Relaxed structures from a DFT study of Ni(CH2CHCH2)2 adsorbed on Ni/Si-terminated NiSi(111) precovered with 5.2 I per nm²

They can include metastable forms and reference structures, such as a clean host or a free molecule. Learned potentials proposed many of the starting structures, and made any amorphous part.

A slab (C6H10I6Ni43Si48), relaxed in rev-vdW-DF2 with the first 51 atoms held:
113
Lattice="12.2077 0 0 -3.6401 9.4845 0 0 0 30" pbc="T T F"
Si 10.925 0.632 6
Si 5.643 3.794 6
Si 0.36 6.955 6
Ni 10.224 2.833 6.214
Ni 4.942 5.995 6.214
Ni -0.341 9.156 6.214
Si 5.426 0.475 6.349
Si 0.144 3.637 6.349
Si 7.069 6.798 6.349
Si 1.746 1.488 6.425
Si 8.671 4.65 6.425
Si 3.389 7.811 6.425
Ni 3.874 2.291 6.56
Ni -1.409 5.453 6.56
Ni 5.516 8.614 6.56
Si 8.455 1.331 6.774
Si 3.172 4.492 6.774
Si -2.11 7.654 6.774
Ni 6.365 2.25 7.511
Ni 1.083 5.412 7.511
Ni 8.008 8.573 7.511
Ni -0.119 1.743 7.78
Ni 6.806 4.905 7.78
Ni 1.523 8.066 7.78
Si 9.998 2.662 8.517
Si 4.716 5.824 8.517
Si -0.567 8.985 8.517
Ni 2.372 1.702 8.731
Ni 9.297 4.863 8.731
Ni 4.015 8.025 8.731
Si 6.102 0.357 8.942
Si 4.499 2.505 8.866
Si 0.82 3.518 8.942
Si -0.783 5.667 8.866
Si 7.745 6.68 8.942
Si 6.142 8.828 8.866
Ni 8.229 1.16 9.077
Ni 2.947 4.321 9.077
Ni -2.336 7.483 9.077
Si 0.603 0.2 9.291
Si 7.528 3.361 9.291
Si 2.246 6.522 9.291
Ni 10.721 1.119 10.028
Ni 5.438 4.28 10.028
Ni 0.156 7.441 10.028
Ni 4.236 0.612 10.296
Ni -1.046 3.773 10.296
Ni 5.879 6.934 10.296
Si 2.147 1.531 11.033
Si 9.072 4.692 11.033
Si 3.789 7.854 11.033
Ni 6.706 0.562 11.272
Si 5.179 2.388 11.348
Ni 1.391 3.738 11.299
Ni 8.35 6.92 11.261
Si 8.848 1.392 11.363
Si 3.549 4.528 11.382
Si 6.816 8.722 11.415
Si -0.144 5.553 11.487
Ni 2.018 6.317 11.521
Si -1.701 7.682 11.465
Ni 0.414 0.005 11.588
Ni 7.317 3.196 11.581
Si -0.4 2.185 11.792
Si 6.678 5.408 11.794
Si 1.248 8.552 11.852
Ni 4.524 6.29 12.581
Ni 3.306 2.577 12.733
Ni 9.752 3.144 12.675
Ni -0.833 9.463 12.717
Ni 4.918 8.907 12.811
Ni -2.045 5.784 12.904
Ni 5.763 2.51 13.517
Si 6.547 0.352 13.633
Si 1.254 3.211 13.588
Ni 0.688 5.642 13.636
Si 2.679 7.037 13.604
Ni 7.389 8.818 13.605
Si 4.354 4.311 13.785
Si 9.408 1.163 13.946
Si 0.895 0.092 14.032
Ni -0.585 1.879 14.036
Si 7.856 3.074 14.003
Ni 6.521 4.988 13.994
Si -1.004 7.405 14.028
Si 8.322 6.694 14.148
Si 5.855 7.246 14.214
Ni 1.04 8.414 14.207
Si -1.033 4.193 14.25
Si 4.111 1.193 14.383
I 2.434 4.858 15.636
Ni -1.264 8.912 15.758
H 1.39 1.988 15.93
C 8.583 6.716 16.067
C 4.139 1.778 16.21
H 4.13 2.88 16.244
H 9.166 5.832 16.34
I 10.233 1.155 16.382
I 7.17 3.721 16.483
H 7.57 6.582 16.478
H 5.124 1.467 16.587
I 4.921 7.328 16.601
C 1.722 1.347 16.745
C 9.13 7.931 16.69
H 8.47 8.8 16.673
I -0.855 4.511 16.818
I 1.167 8.064 16.77
C 3.048 1.198 17.036
H 0.952 1.074 17.468
C -2.006 7.935 17.554
H -1.468 7.012 17.757
H 3.331 0.759 17.996
H -1.87 8.736 18.28

A slab (C6H10I6Ni43Si48), relaxed in rev-vdW-DF2 with the first 51 atoms held:
113
Lattice="12.2077 0 0 -3.6401 9.4845 0 0 0 30" pbc="T T F"
Si 10.925 0.632 6
Si 5.643 3.794 6
Si 0.36 6.955 6
Ni 10.224 2.833 6.214
Ni 4.942 5.995 6.214
Ni -0.341 9.156 6.214
Si 5.426 0.475 6.349
Si 0.144 3.637 6.349
Si 7.069 6.798 6.349
Si 1.746 1.488 6.425
Si 8.671 4.65 6.425
Si 3.389 7.811 6.425
Ni 3.874 2.291 6.56
Ni -1.409 5.453 6.56
Ni 5.516 8.614 6.56
Si 8.455 1.331 6.774
Si 3.172 4.492 6.774
Si -2.11 7.654 6.774
Ni 6.365 2.25 7.511
Ni 1.083 5.412 7.511
Ni 8.008 8.573 7.511
Ni -0.119 1.743 7.78
Ni 6.806 4.905 7.78
Ni 1.523 8.066 7.78
Si 9.998 2.662 8.517
Si 4.716 5.824 8.517
Si -0.567 8.985 8.517
Ni 2.372 1.702 8.731
Ni 9.297 4.863 8.731
Ni 4.015 8.025 8.731
Si 6.102 0.357 8.942
Si 4.499 2.505 8.866
Si 0.82 3.518 8.942
Si -0.783 5.667 8.866
Si 7.745 6.68 8.942
Si 6.142 8.828 8.866
Ni 8.229 1.16 9.077
Ni 2.947 4.321 9.077
Ni -2.336 7.483 9.077
Si 0.603 0.2 9.291
Si 7.528 3.361 9.291
Si 2.246 6.522 9.291
Ni 10.721 1.119 10.028
Ni 5.438 4.28 10.028
Ni 0.156 7.441 10.028
Ni 4.236 0.612 10.296
Ni -1.046 3.773 10.296
Ni 5.879 6.934 10.296
Si 2.147 1.531 11.033
Si 9.072 4.692 11.033
Si 3.789 7.854 11.033
Ni 6.707 0.556 11.278
Si 5.189 2.386 11.343
Ni 1.405 3.75 11.266
Ni 8.346 6.922 11.261
Si 8.853 1.365 11.401
Si 3.553 4.528 11.372
Si 6.804 8.722 11.435
Si -0.144 5.554 11.486
Ni 2.016 6.319 11.523
Si -1.705 7.684 11.466
Ni 0.408 0.009 11.593
Ni 7.325 3.195 11.595
Si -0.374 2.196 11.74
Si 6.675 5.406 11.788
Si 1.238 8.552 11.857
Ni 4.518 6.286 12.578
Ni 3.319 2.566 12.721
Ni 9.745 3.12 12.679
Ni -0.845 9.457 12.734
Ni 4.914 8.927 12.85
Ni -2.05 5.776 12.898
Ni 5.755 2.492 13.518
Si 1.271 3.199 13.547
Si 6.542 0.34 13.644
Ni 0.676 5.629 13.639
Si 2.677 7.041 13.604
Ni 7.369 8.825 13.635
Si 4.347 4.305 13.771
Ni -0.553 1.857 13.924
Si 7.861 2.999 13.981
Ni 6.519 4.966 13.981
Si -1.021 7.402 14.028
Si 0.867 0.068 14.059
Si 8.314 6.698 14.139
Si 9.475 1.114 14.164
Si -1.041 4.149 14.207
Si 5.849 7.229 14.212
Ni 1.028 8.402 14.21
Si 4.097 1.182 14.385
I 2.375 4.825 15.611
Ni -1.295 8.899 15.766
H 1.347 1.982 15.89
C 8.556 6.722 16.06
C 4.089 1.76 16.215
H 4.082 2.861 16.249
H 9.156 5.851 16.344
I 7.045 3.799 16.391
H 7.541 6.572 16.46
H 5.066 1.446 16.61
I 4.866 7.145 16.581
I 9.649 1.047 16.73
C 1.658 1.337 16.711
C 9.071 7.946 16.686
H 8.399 8.811 16.669
I -0.937 4.333 16.762
I 1.12 8.035 16.778
C 2.981 1.181 17.021
H 0.868 1.073 17.415
C -2.064 7.935 17.551
H -1.54 6.999 17.739
H 3.248 0.749 17.989
H -1.919 8.722 18.291

A slab (C6H10I6Ni43Si48), relaxed in rev-vdW-DF2 with the first 51 atoms held:
113
Lattice="12.2077 0 0 -3.6401 9.4845 0 0 0 30" pbc="T T F"
Si 10.925 0.632 6
Si 5.643 3.794 6
Si 0.36 6.955 6
Ni 10.224 2.833 6.214
Ni 4.942 5.995 6.214
Ni -0.341 9.156 6.214
Si 5.426 0.475 6.349
Si 0.144 3.637 6.349
Si 7.069 6.798 6.349
Si 1.746 1.488 6.425
Si 8.671 4.65 6.425
Si 3.389 7.811 6.425
Ni 3.874 2.291 6.56
Ni -1.409 5.453 6.56
Ni 5.516 8.614 6.56
Si 8.455 1.331 6.774
Si 3.172 4.492 6.774
Si -2.11 7.654 6.774
Ni 6.365 2.25 7.511
Ni 1.083 5.412 7.511
Ni 8.008 8.573 7.511
Ni -0.119 1.743 7.78
Ni 6.806 4.905 7.78
Ni 1.523 8.066 7.78
Si 9.998 2.662 8.517
Si 4.716 5.824 8.517
Si -0.567 8.985 8.517
Ni 2.372 1.702 8.731
Ni 9.297 4.863 8.731
Ni 4.015 8.025 8.731
Si 6.102 0.357 8.942
Si 4.499 2.505 8.866
Si 0.82 3.518 8.942
Si -0.783 5.667 8.866
Si 7.745 6.68 8.942
Si 6.142 8.828 8.866
Ni 8.229 1.16 9.077
Ni 2.947 4.321 9.077
Ni -2.336 7.483 9.077
Si 0.603 0.2 9.291
Si 7.528 3.361 9.291
Si 2.246 6.522 9.291
Ni 10.721 1.119 10.028
Ni 5.438 4.28 10.028
Ni 0.156 7.441 10.028
Ni 4.236 0.612 10.296
Ni -1.046 3.773 10.296
Ni 5.879 6.934 10.296
Si 2.147 1.531 11.033
Si 9.072 4.692 11.033
Si 3.789 7.854 11.033
Ni 8.354 6.915 11.243
Ni 6.715 0.561 11.27
Ni 1.389 3.737 11.308
Si 8.857 1.407 11.367
Si 5.196 2.381 11.365
Si 3.551 4.509 11.381
Si 6.823 8.719 11.45
Si -0.139 5.554 11.483
Ni 2.031 6.308 11.524
Si -1.703 7.677 11.469
Ni 0.411 0.008 11.612
Ni 7.33 3.187 11.566
Si 6.681 5.395 11.734
Si -0.425 2.191 11.788
Si 1.258 8.55 11.845
Ni 4.527 6.273 12.557
Ni 3.316 2.569 12.728
Ni 9.704 3.155 12.749
Ni -0.818 9.457 12.704
Ni 4.919 8.899 12.819
Ni -2.035 5.776 12.903
Si 6.557 0.388 13.631
Ni 5.788 2.548 13.55
Si 1.26 3.18 13.588
Ni 0.698 5.626 13.632
Si 2.696 7.042 13.599
Ni 7.385 8.823 13.67
Si 4.351 4.303 13.806
Si 9.348 1.197 13.914
Ni 6.493 5.015 13.899
Si 0.925 0.063 14.038
Ni -0.576 1.851 14.01
Si -0.979 7.391 14.021
Si 7.821 3.178 14.241
Si 8.317 6.637 14.163
Si 5.865 7.223 14.193
Ni 1.059 8.423 14.195
Si -1.017 4.171 14.261
Si 4.135 1.205 14.384
I 2.414 4.843 15.617
Ni -1.255 8.862 15.764
H 1.376 1.92 15.964
C 8.624 6.569 16.073
I 10.398 0.964 16.248
C 4.137 1.762 16.218
H 4.106 2.863 16.266
H 9.235 5.685 16.277
H 7.625 6.375 16.498
H 5.129 1.471 16.589
I 4.992 7.194 16.599
C 9.159 7.768 16.736
C 1.728 1.266 16.761
I 7.483 3.283 16.829
I -0.81 4.37 16.846
I 1.211 8.053 16.754
H 8.481 8.622 16.76
C 3.061 1.146 17.04
H 0.978 0.974 17.497
C -1.943 7.798 17.552
H -1.359 6.895 17.715
H 3.359 0.706 17.995
H -1.81 8.595 18.284

A slab (C6H10I6Ni43Si48), relaxed in rev-vdW-DF2 with the first 51 atoms held:
113
Lattice="12.2077 0 0 -3.6401 9.4845 0 0 0 30" pbc="T T F"
Si 10.925 0.632 6
Si 5.643 3.794 6
Si 0.36 6.955 6
Ni 10.224 2.833 6.214
Ni 4.942 5.995 6.214
Ni -0.341 9.156 6.214
Si 5.426 0.475 6.349
Si 0.144 3.637 6.349
Si 7.069 6.798 6.349
Si 1.746 1.488 6.425
Si 8.671 4.65 6.425
Si 3.389 7.811 6.425
Ni 3.874 2.291 6.56
Ni -1.409 5.453 6.56
Ni 5.516 8.614 6.56
Si 8.455 1.331 6.774
Si 3.172 4.492 6.774
Si -2.11 7.654 6.774
Ni 6.365 2.25 7.511
Ni 1.083 5.412 7.511
Ni 8.008 8.573 7.511
Ni -0.119 1.743 7.78
Ni 6.806 4.905 7.78
Ni 1.523 8.066 7.78
Si 9.998 2.662 8.517
Si 4.716 5.824 8.517
Si -0.567 8.985 8.517
Ni 2.372 1.702 8.731
Ni 9.297 4.863 8.731
Ni 4.015 8.025 8.731
Si 6.102 0.357 8.942
Si 4.499 2.505 8.866
Si 0.82 3.518 8.942
Si -0.783 5.667 8.866
Si 7.745 6.68 8.942
Si 6.142 8.828 8.866
Ni 8.229 1.16 9.077
Ni 2.947 4.321 9.077
Ni -2.336 7.483 9.077
Si 0.603 0.2 9.291
Si 7.528 3.361 9.291
Si 2.246 6.522 9.291
Ni 10.721 1.119 10.028
Ni 5.438 4.28 10.028
Ni 0.156 7.441 10.028
Ni 4.236 0.612 10.296
Ni -1.046 3.773 10.296
Ni 5.879 6.934 10.296
Si 2.147 1.531 11.033
Si 9.072 4.692 11.033
Si 3.789 7.854 11.033
Ni 6.725 0.593 11.222
Ni 8.365 6.896 11.192
Ni 1.425 3.741 11.267
Si 8.862 1.378 11.407
Si 5.173 2.397 11.405
Si 3.577 4.559 11.414
Si -0.127 5.558 11.408
Si -1.706 7.694 11.413
Si 6.811 8.704 11.457
Ni -3.249 9.47 11.535
Ni 7.311 3.212 11.613
Ni 2.029 6.37 11.617
Si -0.352 2.206 11.829
Si 6.604 5.408 11.802
Si 1.33 8.568 11.789
Ni 9.732 3.162 12.624
Ni 4.472 6.332 12.673
Ni -0.851 9.429 12.724
Ni 3.293 2.607 12.773
Ni -2.019 5.831 12.838
Ni 4.92 8.938 12.817
Si 8.191 6.726 13.549
Si 6.545 0.315 13.581
Ni 5.71 2.505 13.615
Si 1.277 3.416 13.616
Ni 0.471 5.644 13.593
Ni 7.393 8.92 13.658
Si 0.889 0.322 13.857
Si 9.466 1.191 14.002
Si 7.834 3.014 14.023
Si 4.218 4.337 13.993
Ni 6.416 5.067 14.006
Si 2.582 6.185 14.05
Ni 1.163 8.183 13.979
Ni -0.584 1.983 14.08
Si -1.017 7.452 14.11
Si -1.129 4.215 14.177
Si 4.154 0.982 14.265
Si 5.837 7.352 14.3
I 7.465 4.356 16.284
I 2.11 7.51 16.312
I -0.992 3.216 16.544
I -1.932 7.551 16.511
I 3.682 1.597 16.662
I 5.885 7.969 16.756
H 2.29 4.266 17.564
H 4.788 3.823 18.459
C 2.087 4.533 18.606
H 1.1 4.961 18.79
H 2.427 0.286 19.093
H 0.336 1.585 19.156
C 4.367 4.107 19.428
C 3.142 4.81 19.504
Ni 2.757 2.879 19.572
C 2.274 0.992 19.918
C 1.1 1.779 19.912
H 5.088 4.208 20.24
H 2.906 5.346 20.431
H 4.339 0.835 20.558
C 3.388 1.347 20.714
H 0.741 2.261 20.828
H 3.246 1.783 21.709

A slab (C6H10I6Ni43Si48), relaxed in rev-vdW-DF2 with the first 51 atoms held:
113
Lattice="12.2077 0 0 -3.6401 9.4845 0 0 0 30" pbc="T T F"
Si 10.925 0.632 6
Si 5.643 3.794 6
Si 0.36 6.955 6
Ni 10.224 2.833 6.214
Ni 4.942 5.995 6.214
Ni -0.341 9.156 6.214
Si 5.426 0.475 6.349
Si 0.144 3.637 6.349
Si 7.069 6.798 6.349
Si 1.746 1.488 6.425
Si 8.671 4.65 6.425
Si 3.389 7.811 6.425
Ni 3.874 2.291 6.56
Ni -1.409 5.453 6.56
Ni 5.516 8.614 6.56
Si 8.455 1.331 6.774
Si 3.172 4.492 6.774
Si -2.11 7.654 6.774
Ni 6.365 2.25 7.511
Ni 1.083 5.412 7.511
Ni 8.008 8.573 7.511
Ni -0.119 1.743 7.78
Ni 6.806 4.905 7.78
Ni 1.523 8.066 7.78
Si 9.998 2.662 8.517
Si 4.716 5.824 8.517
Si -0.567 8.985 8.517
Ni 2.372 1.702 8.731
Ni 9.297 4.863 8.731
Ni 4.015 8.025 8.731
Si 6.102 0.357 8.942
Si 4.499 2.505 8.866
Si 0.82 3.518 8.942
Si -0.783 5.667 8.866
Si 7.745 6.68 8.942
Si 6.142 8.828 8.866
Ni 8.229 1.16 9.077
Ni 2.947 4.321 9.077
Ni -2.336 7.483 9.077
Si 0.603 0.2 9.291
Si 7.528 3.361 9.291
Si 2.246 6.522 9.291
Ni 10.721 1.119 10.028
Ni 5.438 4.28 10.028
Ni 0.156 7.441 10.028
Ni 4.236 0.612 10.296
Ni -1.046 3.773 10.296
Ni 5.879 6.934 10.296
Si 2.147 1.531 11.033
Si 9.072 4.692 11.033
Si 3.789 7.854 11.033
Ni 6.739 0.578 11.231
Ni 8.36 6.916 11.178
Ni 1.415 3.724 11.311
Si 8.867 1.42 11.372
Si 3.57 4.526 11.434
Si -0.137 5.543 11.411
Si -1.718 7.661 11.391
Si 6.794 8.713 11.429
Ni 0.373 0.001 11.52
Si 5.149 2.378 11.5
Ni 2.02 6.33 11.54
Ni 7.291 3.206 11.633
Si 6.619 5.415 11.745
Si 1.318 8.538 11.775
Si -0.346 2.218 11.86
Ni 9.795 3.198 12.622
Ni -0.853 9.413 12.6
Ni 4.458 6.29 12.726
Ni -2.002 5.807 12.832
Ni 4.944 8.957 12.845
Ni 3.292 2.65 12.922
Si 8.202 6.715 13.515
Si 6.53 0.185 13.554
Ni 0.452 5.709 13.589
Ni 7.401 8.89 13.619
Ni 5.776 2.463 13.724
Si 1.261 3.509 13.714
Si 0.872 0.326 13.783
Si 7.914 3.196 13.936
Ni 6.464 5.075 13.902
Si 2.533 6.394 13.872
Si 9.417 1.251 13.979
Si -1.117 7.521 14.048
Ni 1.085 8.242 13.995
Ni -0.602 2.032 14.147
Si 4.29 4.338 14.188
Si 4.09 0.975 14.292
Si 5.829 7.334 14.285
Si -1.127 4.301 14.384
Ni 2.067 1.733 15.14
C -1.824 7.859 15.822
H -2.704 7.209 15.932
H 1.37 4.31 16.079
C 4.019 4.354 16.113
I 7.727 4.793 16.106
I 6.154 1.548 16.267
H 3.625 5.354 16.346
C -2.18 9.224 16.268
I 10.356 1.414 16.431
I 1.751 7.397 16.371
H -3.242 9.425 16.438
C 1.773 3.392 16.51
H 5.028 4.274 16.537
H -1.028 7.479 16.476
C 3.136 3.322 16.657
I 5.46 7.539 16.791
C 2.385 0.56 16.898
H 3.414 0.21 17.015
I -1.124 4.842 16.961
H 1.068 2.842 17.134
H 3.599 2.572 17.299
H 2.037 1.257 17.658

A slab (I6Ni42Si48), relaxed in rev-vdW-DF2 with the first 51 atoms held:
96
Lattice="12.2077 0 0 -3.6401 9.4845 0 0 0 30" pbc="T T F"
Si 10.925 0.632 6
Si 5.643 3.794 6
Si 0.36 6.955 6
Ni 10.224 2.833 6.214
Ni 4.942 5.995 6.214
Ni -0.341 9.156 6.214
Si 5.426 0.475 6.349
Si 0.144 3.637 6.349
Si 7.069 6.798 6.349
Si 1.746 1.488 6.425
Si 8.671 4.65 6.425
Si 3.389 7.811 6.425
Ni 3.874 2.291 6.56
Ni -1.409 5.453 6.56
Ni 5.516 8.614 6.56
Si 8.455 1.331 6.774
Si 3.172 4.492 6.774
Si -2.11 7.654 6.774
Ni 6.365 2.25 7.511
Ni 1.083 5.412 7.511
Ni 8.008 8.573 7.511
Ni -0.119 1.743 7.78
Ni 6.806 4.905 7.78
Ni 1.523 8.066 7.78
Si 9.998 2.662 8.517
Si 4.716 5.824 8.517
Si -0.567 8.985 8.517
Ni 2.372 1.702 8.731
Ni 9.297 4.863 8.731
Ni 4.015 8.025 8.731
Si 6.102 0.357 8.942
Si 4.499 2.505 8.866
Si 0.82 3.518 8.942
Si -0.783 5.667 8.866
Si 7.745 6.68 8.942
Si 6.142 8.828 8.866
Ni 8.229 1.16 9.077
Ni 2.947 4.321 9.077
Ni -2.336 7.483 9.077
Si 0.603 0.2 9.291
Si 7.528 3.361 9.291
Si 2.246 6.522 9.291
Ni 10.721 1.119 10.028
Ni 5.438 4.28 10.028
Ni 0.156 7.441 10.028
Ni 4.236 0.612 10.296
Ni -1.046 3.773 10.296
Ni 5.879 6.934 10.296
Si 2.147 1.531 11.033
Si 9.072 4.692 11.033
Si 3.789 7.854 11.033
Ni 8.347 6.903 11.234
Ni 6.733 0.587 11.253
Ni 1.423 3.735 11.268
Si 8.862 1.392 11.397
Si 5.163 2.395 11.409
Si 3.577 4.552 11.416
Si -0.108 5.551 11.409
Si -1.714 7.688 11.393
Si 6.791 8.714 11.437
Ni 7.301 3.212 11.641
Ni 2.037 6.366 11.59
Ni -3.262 9.482 11.552
Si -0.34 2.212 11.83
Si 6.59 5.404 11.793
Si 1.332 8.557 11.789
Ni -0.8 9.468 12.57
Ni 9.752 3.153 12.658
Ni 4.463 6.324 12.678
Ni 3.278 2.616 12.78
Ni -2.002 5.788 12.786
Ni 4.927 8.926 12.863
Si 6.518 0.283 13.605
Ni 5.686 2.46 13.623
Si 1.272 3.458 13.648
Ni 0.457 5.689 13.585
Si 8.22 6.637 13.601
Ni 7.408 8.842 13.616
Si 0.959 0.131 13.892
Si 9.495 1.175 14.021
Si 7.832 2.928 14.01
Si 4.217 4.329 13.988
Ni 6.458 4.971 13.973
Si 2.568 6.218 14.03
Si -1.134 7.54 13.985
Ni 1.063 8.212 13.986
Ni -0.502 1.938 14.08
Si 4.08 0.987 14.272
Si -1.113 4.212 14.261
Si 5.864 7.272 14.29
I 7.374 3.992 16.323
I 2.034 7.61 16.28
I 10.689 1.342 16.424
I 3.307 1.366 16.642
I -1.169 5.163 16.618
I 5.661 7.308 16.795
